corundum-type indium oxide, gold substitutional on indium (AuIn), 1 in 12 by r2SCAN meta-GGA → ΔE_sub 5.79 eV
Sn3Ge7 (I-4m2) by r2SCAN meta-GGA → length of lattice vector a 4.201 Å, lattice constant c 29.91 Å
Nb3S4 (P63/m), Br substituting for S (6-fold site), 1 in 16 by r2SCAN meta-GGA → ΔE_sub 1.76 eV
Sc3Al3N2O6 (C2/m, no. 12), tin substitutional on scandium (SnSc) (4-fold site), 1 in 6 by TASK → net spin magnetic moment per cell 1 μ_B, maximum site-projected spin moment 0.292 μ_B
tantalum nickel sulfide (Ta2NiS4) (P-3m1, no. 164), sheet, 2 layers by rVV10 → electron work function 5.76 eV
mitrofanovite Pt3Te4 (R-3m), Ru substituting for Pt (next to 6 Te), 1 in 12 by PET-OMat-S (machine-learned potential) → ΔE_sub 0.80 eV
tin platinum sulfide (Sn3PtS8) (R-3m, no. 166), sheet, 2 layers by TM → calculated minimum direct band gap 1.672 eV
La-Rh-Sn compound LaRh4Sn6 (I-42m, no. 121) by r2SCAN meta-GGA → length of lattice vector a 7.012 Å, lattice constant c 9.653 Å
BaAg2Bi2 (P-1), In substituting for Ag (6-fold site), 1 in 12 by HISS → density of states N(E) averaged over approximately EF ± 0.4 eV 0.165 states/eV per atom
Fe-Pd compound FePd3 (I4/mmm, no. 139), neutral iron vacancy defect (VFe), 32-atom cell, Fe-rich by DFT (PBEsol) → E_form 1.87 eV
BaRhTeO6, (11-20) film, about 8 Å thick (on the ordered crystal's own axes), with Se for the outermost O by DFT (PBEsol) → electron work function 4.99 eV
Hf-Zr-V compound HfZrV4 (F-43m, no. 216), neutral hafnium vacancy defect (Va(Hf)), 24-atom cell by r2SCAN meta-GGA → average outward relaxation of the first-neighbor shell around the defect 0.109 Å, displacement d_max of the most displaced host atom 0.210 Å
ScSbSe2Te, sulfur substitutional on tellurium (STe) (next to 3 Sb) in a sheet, 1 in 6 by PET-MAD-S 1.6 (machine-learned potential) → ΔE_sub -0.22 eV
Co-Cu-Sn-Bi compound CoCuSnBi (P3m1, no. 156), neutral bismuth interstitial (Bi(i)), 36-atom cell, from the pure elements by DFT-LDA (remark: doubtful: it includes the strain energy of another functional's geometry) → E_form 1.53 eV
magnesium zirconium tantalum oxide (MgZrTa2O8) (P2, no. 3), neutral hydrogen interstitial (H(i)), 24-atom cell, from the pure elements by DFT (PBEsol) → E_form 1.56 eV
Zr2Te5S (Pm, no. 6) by r²SCAN+D3(BJ) → ⟨dNN⟩ for S 2.440 Å, ⟨dNN⟩ for Te 2.811 Å
disilicon carbide (P2/m, no. 10), neutral carbon interstitial (C(i)), 24-atom cell by DFT (PBEsol) → density of states N(E) averaged over approximately EF ± 0.4 eV 0.156 states/eV per atom
Sr-Ag-Zn compound SrAg2Zn (R3m, no. 160), (11-20) surface plane, 6.8 Å film by MS-B86bl (remark: doubtful: the cells may differ in a second way, such as a distortion that only some of them made, so their differences needn't come from the stated change) → electron work function 2.76 eV
Mn-Pt-Cu compound MnPt2Cu6 (C2/m, no. 12), (001) surface plane, 11.1 Å film by HSE06 hybrid DFT (remark: not the ground state) → electron work function 4.78 eV
Ti-Ru compound Ti2Ru (Cmcm, no. 63), (010) surface plane, 19.8 Å film by BEEF-vdW (remark: doubtful: it includes the strain energy of another functional's geometry) → γ_surf 2.37 J/m²
Ta-W-Mo compound Ta3WMo2 (Cmmm, no. 65), (100) surface plane, 11.5 Å film by r²SCAN+SOC → density of states N(E) averaged over approximately EF ± 0.2 eV 0.747 states/eV per atom
L12 Ni3Ge (Pm-3m), Nb substituting for Ni, 1 in 24 by r2SCAN meta-GGA → ΔE_sub 0.84 eV
magnesium zinc silicide (Mg2ZnSi) (Amm2, no. 38), (010) surface plane, 5.8 Å film by HSE06 hybrid DFT → calculated band gap Eg 0.00 eV
calcium rhodium nitride (CaRhN) (P42/mmc, no. 131), iridium substitutional on rhodium (IrRh), 1 in 8 by mBEEF (remark: doubtful: it includes the strain energy of another functional's geometry) → ΔE_sub 0.16 eV